First-principles data

DFT-r2SCAN gives ordered Cd0.125Hg0.375Zn0.5Se in P3m1, trigonal (under biaxial strain of -0.8% in the (10-10) plane) a lattice constant c of 27.36 Å, a density of 6.486 g/cm³, a mean distance to the nearest neighbour of 2.515 Å, a shortest distance from Hg to its first shell of neighbours of 2.622 Å, a longest distance from Hg to its first shell of neighbours of 2.637 Å and a strain normal to the (10-10) plane of 0.835 %.
DFT-HSE06 gives Na4TeO5 in I4 (+0.5% biaxial strain in the (110) plane) a lattice constant c of 4.878 Å, a density of 3.812 g/cm³, a mean distance to the nearest neighbour of 2.056 Å, a shortest distance from Na to its first shell of neighbours of 2.301 Å, a longest distance from Na to its first shell of neighbours of 2.791 Å and a strain normal to the (110) plane of -0.176 %.
DFT-r2SCAN predicts that Ca1 F6 Li1 Lu1 in P3, trigonal (-0.8% [1-100] uniaxial strain) has a lattice constant c of 3.563 Å, a density of 5.576 g/cm³, a mean distance to the nearest neighbour of 2.159 Å, a shortest distance from Li to its first shell of neighbours of 2.083 Å and a longest distance from Li to its first shell of neighbours of 2.199 Å.
DFT-r2SCAN gives Sr2PtAuGa12 in I4/mmm (+3% biaxial strain in the (100) plane) a lattice constant c of 16.60 Å, a density of 7.147 g/cm³, a mean distance to the nearest neighbour of 2.672 Å, a shortest distance from Au to its first shell of neighbours of 2.687 Å, a longest distance from Au to its first shell of neighbours of 2.687 Å and a strain normal to the (100) plane of -2.636 %.
DFT-HSE06 gives Au3 Na1 Te4 Zr1 in P-42m, tetragonal (under biaxial strain of -2.4% in the (100) plane) a lattice constant c of 6.936 Å, a density of 7.475 g/cm³, a mean distance to the nearest neighbour of 2.774 Å, a shortest distance from Zr to its first shell of neighbours of 2.807 Å, a longest distance from Zr to its first shell of neighbours of 3.197 Å and a strain normal to the (100) plane of 2.468 %.
rev-vdW-DF2 predicts that Au2 S4 W1 in I-42m, tetragonal (remark: doubtful) has a lattice constant c of 9.915 Å.
DFT-r2SCAN gives Cu1 P1 Pt5 in P4/mmm, tetragonal (+1.2% [100] uniaxial strain) a lattice constant c of 6.916 Å, a density of 17.04 g/cm³, a mean distance to the nearest neighbour of 2.517 Å, a shortest distance from Cu to its first shell of neighbours of 2.746 Å, a longest distance from Cu to its first shell of neighbours of 2.801 Å and a mean transverse strain of -0.477 %.
DFT-r2SCAN predicts that HfPd2In in P4/mmm (+1.5% uniaxial strain along [100]) has a lattice constant c of 6.365 Å, a density of 11.57 g/cm³, a mean distance to the nearest neighbour of 2.834 Å, a shortest distance from In to its first shell of neighbours of 2.948 Å, a longest distance from In to its first shell of neighbours of 3.417 Å and a mean transverse strain of -0.596 %.
DFT-HSE06 gives chalcopyrite silver aluminum disulfide (under biaxial strain of -2% in the (100) plane) a lattice constant c of 10.17 Å, a density of 3.930 g/cm³, a mean distance to the nearest neighbour of 2.327 Å, a shortest distance from S to its first shell of neighbours of 2.247 Å, a longest distance from S to its first shell of neighbours of 2.571 Å and a strain normal to the (100) plane of 2.506 %. Experiment gives unstrained AgAlS2 (chalcopyrite, I-42d) a = 5.707, c = 10.28 Å (298 K) and a density of 3.94 g/cm³.
DFT-PBEsol gives Fe4CoNi3 in P4mm (+3% biaxial strain in the (100) plane) a lattice constant c of 14.94 Å, a density of 8.464 g/cm³, a mean distance to the nearest neighbour of 2.399 Å, a shortest distance from Co to its first shell of neighbours of 2.399 Å, a longest distance from Co to its first shell of neighbours of 2.562 Å and a strain normal to the (100) plane of -1.542 %.
DFT-HSE06 gives α-cristobalite germanium oxide (+1% [100] uniaxial strain) a lattice constant c of 7.202 Å, a density of 3.679 g/cm³, a mean distance to the nearest neighbour of 1.736 Å, a shortest distance from Ge to its first shell of neighbours of 1.735 Å, a longest distance from Ge to its first shell of neighbours of 1.738 Å and a mean transverse strain of -0.095 %. As measured, unstrained GeO2 (amorphous) has a density of 3600 kg/m³. As measured, unstrained GeO2 (α-cristobalite type, P41212) has a = 4.99, c = 7.06 Å.
DFT-PBEsol predicts that Ag1 In4 in I41/a, tetragonal (remark: doubtful) has a lattice constant c of 12.61 Å.